## palladium iridium oxide PdIrO<sub>4</sub> in I4<sub>1</sub>md
DFT (r2SCAN) results
d<sub>NN</sub>(Ir–O): 1.93 Å
d<sub>NN</sub>(Pd–O): 1.99 Å

## Ba3In2NpO9 in P-3m1
DFT (r2SCAN) results
density of states effective mass for electrons: 17 m₀
effective conduction band density of states (300 K): 1.8e+21 cm⁻³
energy distance to the next-lowest conduction band with the same spin orientation: 0.00 eV
m<sub>h</sub>: 6.3 m₀
effective hole mass for density of states calculations: 7.5 m₀
effective density of states at the valence band edge at room temperature: 5.1e+20 cm⁻³

## TiNbMo intermetallic in P3m1
DFT (r2SCAN) results
E<sub>form</sub>: -0.08 eV per atom

## Hf3Zr3MnTe2 in P-62m
DFT (r2SCAN) results
mean Hf Bader volume: 18.5 Å3
mean Zr Bader volume: 17.9 Å3
mean Mn Bader volume: 21.7 Å3
mean Te Bader volume: 29.9 Å3